Computed values

At the PBEsol level, Rb2AgTlF6 (space group C2/m) (-2% uniaxial strain along [100]) shows an average electron effective mass of 0.51 mₑ. According to MACE-MPA-0 (machine-learned potential), HgGa4P4Te (space group R3m) has an incompressibility of 68 GPa. According to r2SCAN, β-RbCrCl3 (space group C2/m) has an atomic volume of 26.9 Å³ per atom. According to PBEsol, InAlPSb (space group P3m1) has an incompressibility of 56 GPa.